| compound | symmetry | system | method | remark | result |
|---|---|---|---|---|---|
| amorphous In-Zn oxide (In:Zn = 1:2) | - | O atom (bonded to 2 In and 2 Zn; to 2 In and 3 Zn without the defect; 3.44 Å from the defect) at an O vacancy holding two H (charge +2; as one H on metal and a hydroxyl; the missing O was bonded to 2 In and 2 Zn; nearest metals In at 2.1 Å, Zn at 2.1 Å, Zn at 2.4 Å, In at 2.8 Å and Zn at 3.0 Å) | LAK on r2SCAN geometries | such values missed their lab check; a learned potential made the glass | ¹⁷O quadrupole coupling constant (C_Q) 1.42 MHz |
| GaN:Sn (P63mc, [Sn] = 2.7×10²¹ cm⁻³, 6.25% of N sites) | - | neutral dopants arranged periodically, fixed undoped r2SCAN cell, without spin-orbit interaction | DFT-r2SCAN | not checked against measurements | calculated second-lowest minority-spin impurity band in the forbidden gap, mean energy relative to the valence band edge 1.75 eV; calculated second-lowest minority-spin in-gap impurity band bottom relative to the VBM 1.42 eV; calculated upper edge of the second-lowest minority-spin in-gap impurity band relative to the VBM 3.19 eV; electron occupancy of the next-to-lowest minority-spin impurity band in the gap 85 %; localisation on Sn of the second-lowest minority-spin in-gap impurity band 34 %; contribution of the neighbors of Sn to the second-lowest minority-spin impurity band in the gap 25 % |
| diamond (carbon) | - | substitutional Mg (Mg_{C}), defect conc. 1E20/cm³, zero charge, 2 unpaired e⁻ | HSE06 (partly with r2SCAN force constants) + T-matrix and Boltzmann transport | the same calculation in r2SCAN missed its lab check; leaves out scattering by the defect's spin or reorientation; rough, as its spin state depends on the k-points; rough, as a distortion around the defect is nearly unstable | average mass-only phonon-defect scattering rate at 4 THz 0.045 ns⁻¹; average mass-only phonon-defect scattering rate at 6 THz 0.26 ns⁻¹; average mass-only phonon-defect scattering rate at 8 THz 0.97 ns⁻¹; average mass-only phonon-defect scattering rate at 12 THz 9.3 ns⁻¹; average mass-only phonon-defect scattering rate at 16 THz 61 ns⁻¹; average mass-only phonon-defect scattering rate at 24 THz 48 ns⁻¹ |
| the reaction Ru(CH3)Cp(CO)2* → Ru(CH2)Cp(CO)2* + H* on Ru(0001) precovered with 6.3 CH3 per nm² | - | 1.59 nm² cell | optB88-vdW//rev-vdW-DF2 | the same calculation in rev-vdW-DF2 missed its lab check on clean surfaces' barriers; the barrier may be too high, as the path starts above the reactants' lowest state; the layer rearranges into a higher form than its reference, and a lower one may exist; the search may have missed a lower arrangement of the layer | ΔETS relative to the clean surface (gas-phase reference for both) 1.53 eV |
| GaN in the flat-layer P6_3/mmc-type hexagonal structure (planarity imposed), 16.7% of cation sites occupied by Cr | - | fully relaxed, single Ga40Cr8N48 SQS | DFT-r2SCAN | not checked against measurements | unit-cell edge length a 3.348 Å; c 4.553 Å |
| single Zr atom on free-standing monolayer 1H-WS2 with a V_WS6 vacancy complex (one W and its six S neighbours missing) | - | - | r2SCAN+rVV10 | this method missed its lab check; the empty opening is metastable | adsorption energy at the most stable site, relative to the isolated atom (positive = bound) 9.07 eV; ΔETS for atom permeation, referenced to the gas-phase atom -8.74 eV; adsorption energy at the most stable site relative to bulk Zr, negative if more stable than the bulk -3.11 eV; energy of the penetration transition state referenced to bulk Zr -2.78 eV; energy of the most strongly bound site measured from the adatom state on the pristine sheet -6.84 eV; energy at the top of the pass-through path measured from the adatom state on the pristine monolayer -6.51 eV |
| Zr substituting for Hf at the (110) twin boundary in monoclinic HfO2 | - | charge 0, one solute atom per 1.15 nm² | DFT-HSE06 | not checked against measurements | minimum segregation energy over all sites, relative to a substitutional site in bulk HfO2 (negative if bound) -0.03 eV |
| α-cristobalite SiO2(101) with 4.9 single silanols per nm² | - | C atom (in C8H19HfN2O2; bonded to 2 H, N and C; one of 2 alike) of the adsorbed product of the step O-Hf(NEtMe)3* + AcOH → O-Hf(NEtMe)2(OAc)* + HNEtMe (earlier: Hf(NEtMe)4 binds at O-H and loses NEtMe as HNEtMe), coverage 0.61 per nm² | HSE06 ΔSCF on r2SCAN+rVV10 geometries | not checked against measurements; the product may have lower forms | C 1s CLS relative to C bonded to 2 H, one N and one C in an isolated Hf(NEtMe)4 molecule -0.26 eV |
| amorphous In-Zn mixed oxide with a molar In-to-Zn ratio of 5:1 | - | In atom (bonded to 5 O at 2.11 to 2.20 Å), melt-quench model no. 3, without defects | DFT-r2SCAN | such values missed their lab check, which had only other elements; a learned potential made the glass | quadrupole coupling constant C_Q of ¹¹⁵In 144 MHz; electric-field-gradient (EFG) asymmetry η 0.81 |
| amorphous In-Ga-Zn oxide (In:Ga:Zn = 5:1:6) | - | 10 non-hydroxyl O atoms (those within 4 Å of the defect) at interstitial H (charge -1; as a hydroxyl; nearest metals Zn at 2.3 Å, In at 2.5 Å, Ga at 2.8 Å, In at 3.0 Å and Zn at 3.2 Å) | DFT-r2SCAN | not checked against measurements; a learned potential made the glass; it may ionize in a larger cell; metals trap two of the electrons, and in HSE06 such forms are almost never as stable as charge +1; includes a lasting rearrangement of the glass; without the cell's charged background, about 0.2 eV higher per unit of positive charge | average defect-induced change in the initial-state O 1s binding energy of the same atoms -0.15 eV |
| cubic aluminum arsenide | - | As vacancy (V_{As}), overall spin moment 1 μB when the defect charge is 0, 0 μB when it is -1 | DFT-HSE06 | one charge is never the lowest (negative U); such values missed their lab check | emission linewidth at 0 K for electron capture by the 0 charge state 0.23 eV; photoluminescence linewidth at 0 K for recombination of a valence-band hole with the defect in charge state -1 0.21 eV |
| amorphous Ga-Zn oxide (Ga:Zn = 2:1) | - | Ga atom (bonded to 4 O; 3.67 Å from the defect) at interstitial H (charge -1; as H on metal; nearest metals Ga at 1.6 Å, Zn at 1.9 Å, Ga at 3.0 Å, Ga at 3.3 Å and Ga at 3.6 Å) | DFT-r2SCAN | not checked against measurements; a learned potential made the glass; usually not the lowest form at this charge; includes a lasting rearrangement of the glass; without the cell's charged background, about 0.2 eV higher per unit of positive charge; with the core hole its sign may differ | initial-state contribution to the Ga 1s binding energy shift from the average over Ga atoms in the defect-free film 0.19 eV; ΔEB(Ga 1s, initial state) with respect to the same site in the defect-free cell 0.06 eV |
| zincblende indium phosphide | - | In-site Cu (Cu_{In}), overall spin moment 2 μB when the defect charge is 0, 1 μB when it is -1 | DFT-r2SCAN | such barriers missed their lab check, and real ones can be far lower | Marcus electron-capture barrier, q = 0 1.99 eV; Marcus hole-capture barrier, q = -1 0.10 eV |
| 3C-SiC | F-43m | B on C's site next to B on Si's site, 3C polytype, charge +1, spin 1/2, about Cs symmetry | DD-PBE0 on HSE06 geometries | probably depends on the cell's size | total net spin on boron atoms 0.25 electrons; total net spin on carbon atoms 0.59 electrons; total net spin on silicon atoms 0.16 electrons |
| the gas-phase abstraction Sb(N(CH3)2)3 + Cl → Sb(CH3NCH2)(N(CH3)2)2 + HCl | - | - | ωB97X-D3(BJ) | - | entropy of reaction at 298 K and 1 bar 36.6 J/(mol K); zero-point energy correction to the reaction enthalpy -18.8 kJ mol⁻¹ |
| the aqueous conversion of [Ce(C4H4O6)(OH)(H2O)5] (distorted pentagonal bipyramidal, doublet, ligand bound by 1 carboxyl O, protonated at alcohol O ×2) to [Ce(C4H4O6)(OH)(H2O)3] (pentagonal bipyramidal, doublet, ligand bound by 1 alcohol OH and 2 carboxyl O, protonated at alcohol O and coordinated alcohol O) | - | balanced by liquid water; ligand, in any protonation state: L-tartrate | ωB97M-V/SMD//B3LYP-D4 with no outer waters | not checked against measurements | Gibbs energy change under standard-state conditions at 25 °C -9.4 kJ mol⁻¹ |